r2SCAN gives the monoclinic Au4Cu5Zn(010) surface in C2/m (3.9 Å film) a density of states within about 0.2 eV of the Fermi level of 0.358 states/eV per atom.

optB88-vdW gives the orthorhombic Ge6Mo2W(010) surface in Immm (12.3 Å film) a density of states within about 0.2 eV of the Fermi level of 0.660 states/eV per atom.

r²SCAN+D3(BJ) gives the orthorhombic Al3Pd(100) surface in Pnma (13.4 Å film) (remark: doubtful) a density of states within about 0.2 eV of the Fermi level of 0.325 states/eV per atom.

r2SCAN predicts that tetragonal AsBaGaRh2 in I4mm has a density of states within about 0.2 eV of the Fermi level of 0.265 states/eV per atom.

PBEsol gives the (100) surface of SrPtGa3 in Cmcm (6.3 Å film) a density of states within about 0.2 eV of the Fermi level of 0.465 states/eV per atom.

LDA gives a sheet of monoclinic Mo3S4Se4Ta in Pm (1 layer) a density of states within about 0.2 eV of the Fermi level of 0.331 states/eV per atom.

r2SCAN gives the rhombohedral Cu2Sb3(11-20) surface in R-3c (14.0 Å film) (remark: doubtful: this method may have relaxed the cell to another structure than the given one) a density of states within about 0.2 eV of the Fermi level of 0.363 states/eV per atom.

r2SCAN gives a (100) film of AgF5K (about 13 Å thick (on the ordered crystal's own axes), with Cl for the outermost F) a density of states within about 0.2 eV of the Fermi level of 0.187 states/eV per atom.